Simulation summary

Within HSE06, CuAlSn₂P₄ in I-4 is found to have an enthalpy of formation of -0.3 eV per atom. Within a calculation of effective masses (r2SCAN on HSE06+D3's structure, without spin-orbit coupling), cubic potassium hexabromopalladate(IV) is found to have a hole effective mass in the lightest direction of 1.28 m0, a hole effective mass in the heaviest direction of 1.28 m0, a vertical energy spacing from the valence band edge to the next band below of 0.00 eV, a minimum CB to CB+1 separation ΔE_min around the CBM of 1.17 eV, a minimum splitting between the top two valence bands near the VBM of 0.00 eV and a m*_max (electrons and holes, all directions, r²SCAN) of 1.28 m0. Within derived from perturbation theory for the dielectric response (r2SCAN), Zr5Ti9S28 in C2/m is found to have a largest principal refractive index of 3.87 and a largest principal Born effective charge of Zr of 8.37 e. NaAl(SO4)2 in P-4 was studied in r²SCAN, where its theoretical lowest direct bandgap equals 6.39 eV. AgBaO2 in Cmcm was studied in r2SCAN+rVV10, where its total magnetic moment per atom equals 0.0 μB/atom. Ho₃In in Pm-3m was studied in PBEsol, Reuss's bound at 300 K, where its PBEsol Reuss bulk modulus KR at 300 K equals 53 GPa. Cs₂NaBiBr₆ in I4/m was studied in DD-r2SCANH with spin-orbit coupling, where its minimum direct energy gap less the fundamental gap with the dielectric-dependent hybrid DD-r²SCANH equals 0.30 eV. lithium scandate (LiScO₂) in I4₁/amd was studied in r²SCAN, where its theoretical density equals 3.44 g cm⁻³ and its atomization energy per atom equals 6.07 eV per atom. Ti₆Si₂B in P-62m was studied in r2SCAN, from the Fermi surface, where its mean plasma energy ħω_p equals 2.99 eV. NaOH in Pbcm was studied in r²SCAN, where its total magnetic moment per atom equals 0.0 μB/atom. Within r²SCAN, tetragonal PTO in P4mm is found to have a theoretical bandgap energy of 2.1 eV. When BaTiO3 (tetragonal perovskite) is measured, the band gap is 3.2 eV (approximate value). BTO (BaTiO₃) in I-43m was studied in r²SCAN, where its theoretical bandgap energy equals 2.6 eV. Within r²SCAN, IrPt₂B₃ in P-6m2 is found to have a total magnetic moment per atom of 0.0 μB/atom. Within r²SCAN, HgZnI4 in Pban is found to have an effective mass of electrons of 0.27 m0. Within r²SCAN, Sr₆PtAs in R-3 is found to have a total magnetic moment per atom of 0.1 μB/atom. Within r2SCAN+rVV10, spinel CdSc₂Se₄ (remark: without LO-TO splitting) is found to have a highest optical phonon frequency at Γ of 303 cm⁻¹. Within r2SCAN+rVV10, thorium diarsenide (ThAs₂) in I4/mmm is found to have a total magnetic moment per atom of 0.0 μB/atom. Ag₂SrSnSe₄ in I222 was studied in r2SCAN+rVV10, where its theoretical bandgap energy equals 0.2 eV. Within r2SCAN, for the best-conducting or the mean polarisation, KSrBiIBr in P4/nmm is found to have a lowest plasmon energy ħω_p (highest-conductivity or averaged polarization) of 2.32 eV. Within r2SCAN, of the electrons alone, at long wavelengths, Li2BaSrN2 in P-3m1 is found to have a refractive index anisotropy (Δn) of 0.424 and a refraction index of 2.630. Ba₂H₃Br in P-3m1 was studied in r²SCAN, where its theoretical lowest direct bandgap equals 3.06 eV. Rb₂KBi in P6₃/mmc was studied in r2SCAN+rVV10, where its theoretical density equals 3.63 g cm⁻³, its energy above the convex hull of competing phases equals 1 meV per atom and its atomization energy per atom equals 1.78 eV per atom. Within r²SCAN, Mg₂PdGa₃ in Cmcm is found to have an atomic volume of 17 Å³/atom. boron monosulfide (BS) in C2/m was studied in r2SCAN+rVV10, where its enthalpy of formation equals -0.5 eV per atom.